Calculated properties

TiTa5Al2C4 (P-3m1, No. 164), Sc dopant on a Ta site (site 2 of 3), 1 in 20 | HSE | density of states within about 0.4 eV of the Fermi level 0.243 states/eV per atom
MoCr4 (I4/m, No. 87), neutral Cr vacancy, 25-atom cell | GGA-PBEsol (remark: doubtful: the average over energy may be far from the value at the Fermi level itself, and can even change the other way) | density of states within about 0.4 eV of the Fermi level 0.807 states/eV per atom
TiNi4 (I4/m) | r²SCAN | density of states within about 0.4 eV of the Fermi level 1.203 states/eV per atom | shear modulus (Hill average) 73.10 GPa | Young's modulus (Hill average) 196.6 GPa | elastic constant C11 296.6 GPa | elastic constant C12 151.9 GPa | elastic constant C13 182.8 GPa
Ca2Pd3AgAs4 (P-4m2, No. 115) | HSE | density of states within about 0.4 eV of the Fermi level 0.290 states/eV per atom
G-phase Ti6Ni7Al16, Sn dopant on an Al site (12-fold site), 1 in 16 | DFT-LDA | density of states within about 0.4 eV of the Fermi level 0.461 states/eV per atom
C11b Cr2Al (I4/mmm, No. 139), Ni dopant on an Al site, 20% Ni | HISS | density of states within about 0.4 eV of the Fermi level 0.413 states/eV per atom
Sn4S5Te3 (P3m1, No. 156), Sb dopant on a S site (site 4 of 5), 1 in 15 | HSEsol | density of states within about 0.4 eV of the Fermi level 0.255 states/eV per atom
CuAg3Hf2P4 (Cm) | r²SCAN | density of states within about 0.4 eV of the Fermi level 0.117 states/eV per atom